r2SCAN predicts that calcium rhodium oxide (Ca3RhO6) in R-3, rhombohedral (remark: without LO-TO splitting) has a top zone-centre optical mode of 681 cm⁻¹.
r2SCAN predicts that perovskite-type Ta2CuO6 in Pmmm, orthorhombic (remark: without LO-TO splitting) has a top zone-centre optical mode of 923 cm⁻¹.
r2SCAN gives ScRhF6 in R-3 (remark: without LO-TO splitting) a top zone-centre optical mode of 629 cm⁻¹.
r2SCAN gives magnesium indium aluminum fluoride (MgInAlF6) in P312, trigonal (remark: without LO-TO splitting) a top zone-centre optical mode of 576 cm⁻¹.